Crystal	Space group	System	measured	Functional	Remark	Result
LaNiRuGe₂(1 0 0) surface	I4̄m2	12.2 Å slab	-	optB88-vdW	doubtful: it includes the strain energy of another functional's geometry	surface energy 1.5 J/m²
CaAgF3	R3c	(11-20) surface, 11.9 Å film	-	HISS	doubtful: it includes the strain energy of another functional's geometry	surface energy 0.5 J/m²
Zn₂HfGeO₆	R3	-	-	SevenNet-0 (machine-learned potential)	-	bulk modulus 146 GPa
Nb₂Co₅Ir	I4/mmm	-	-	DFT (r2SCAN)	-	calculated band gap 0.0 eV
AgCuAl₃	I4mm	-	-	hybrid DFT (HSE06)	-	calculated band gap 0.0 eV
Mg₂Rh	I4/mmm	neutral missing Mg atom (VMg), 27-atom simulation cell	-	DFT (r2SCAN)	-	density of states within about 0.4 eV of the Fermi level 0.358 states/eV per atom
BaB6	Pm-3m	(311) surface, 6.4 Å film	BaB6 (Pm-3m): work function = 3.45 eV (thermionic emission)	DFT (LDA)	-	work function 3.6 eV
CaIrPtSi2	P4/nmm	neutral Ca vacancy, 30-atom cell, from the pure elements	-	DFT (PBEsol)	-	formation energy 3.7 eV
tantalum phosphide (TaP)	I4₁md	neutral interstitial N (Nᵢ), 36-atom simulation cell	-	rev-vdW-DF2	-	calculated gap between filled and empty levels 0.000 eV
SrTiNiAs₂(1 0 0) surface	I4̄m2	7.9 Å slab	-	DFT (PBEsol)	-	work function 3.4 eV
cotunnite-type europium(II) chloride(0 1 0) surface	-	6.6 Å slab	-	HSE03	-	calculated band gap 3.1 eV
CaAuZnGa₂	Imm2	neutral Ca antisite on the Ga site (CaGa) (4-fold site), 25-atom simulation cell	-	hybrid DFT (HSE06)	-	density of states within about 0.4 eV of the Fermi level 0.334 states/eV per atom
LaTiSb₂(1 0 1) surface	P4/nmm	11.9 Å slab	-	DFT (r2SCAN)	-	density of states within about 0.2 eV of the Fermi level 0.942 states/eV per atom
Al2Ga2TeSeS2	Cm	-	-	PBE0	-	onset of strong absorption (10 per μm) 3.958 eV; reflectance at 589 nm 19.53 %; refractive index at 589 nm 2.583; extinction coefficient at 589 nm 0.000; refractive index at 193 nm 2.986; extinction coefficient at 193 nm 2.189
barium thioaluminate (BaAl₂S₄)	I422	(1 0 0) facet, 3.8 Å slab	-	r2SCAN+D4	-	ionization energy 6.1 eV
KRh₂P₂(1 0 1) surface	I4/mmm	11.1 Å slab	-	DFT (PBEsol)	-	work function 4.4 eV